Calculated properties

Crystal, Symmetry, Method, Remark, ΔEf [eV per atom], expt.
YNbSn, P4/nmm, DFT-HSE06, doubtful: it includes the strain energy of another functional's geometry, -0.56, -
Al2CaMg, Fm-3m, SevenNet-l3i5 (machine-learned potential), -, -0.08, -
BiNaO6Ti2, Pmm2, DFT-PBEsol, doubtful: it relaxed to a cell whose proportions differ from the given one's by over 8%, -2.51, -
C3Pb7, Imm2, SG4, -, 1.05, -
La2AuCu, Fm-3m, DFT-HSE06, -, -0.47, -
Au2CdSeSiTe3, Cm, DFT (LDA), -, -0.10, -
AgAu3Pd6Sb2, Cm, DFT-PBEsol, -, -0.24, -
rock-salt InSe, -, rVV10, -, -0.45, InSe (phase not stated): formation enthalpy -118 kJ/mol (298.15 K)